Within r2SCAN on PBEsol geometries, randomly placed Ag atoms on Co sites in CoSi2 (Fm-3m) (5.8 per 100 lattice sites, or 17% of the Co sites) is found to have a density of states at the Fermi level of 0.24 states/(eV atom).

Within r2SCAN on PBEsol geometries, randomly placed Ni atoms on Ti sites in titanium disilicide (TiSi2) (#70) (11.9 defects per 100 lattice sites, i.e. 36% of the Ti sublattice) is found to have a density of states at the Fermi level of 0.36 states/(eV atom).

Within PBEsol on rescaled r2SCAN geometries, a free-standing 1.08 nm thick (0001) film of Os (P63/mmc) (5 atomic layers, with 7.7 H atoms/nm² adsorbed in an ordered layer on the top face) is found to have a density of states at the Fermi level (per atom of the conductor) of 1.05 states/(eV atom).

Randomly placed Re atoms on Al sites in aluminium (Al) (#225) (c = 12.0/100 per lattice site) was studied in r2SCAN on PBEsol geometries, where its density of states at the Fermi level equals 0.38 states/(eV atom).

Within DFT (PBEsol), non-crystalline W60B15N25 (from a melt-quench simulation) (remark: some light atoms bonded to each other; a learned potential made the glass) is found to have a density of states at the Fermi level of 0.46 states/(eV atom).

Within PBEsol on rescaled r2SCAN geometries, a free-standing 1.38 nm thick (010) film of PdSi (Pnma) (8 atomic layers) is found to have a density of states at the Fermi level of 0.315 states/(eV atom).

A free-standing 1.39 nm thick (0001) film of titanium (Ti) (#194) (6-layer slab) was studied in DFT (r2SCAN) (remark: magnetic here, unlike the bulk, perhaps spuriously; functionals differ widely on its moments), where its density of states at the Fermi level equals 0.769 states/(eV atom).

amorphous Ni36Al54N10 (melt-quenched) was studied in r2SCAN on PBEsol geometries (remark: a learned potential made the glass), where its density of states at the Fermi level equals 0.30 states/(eV atom).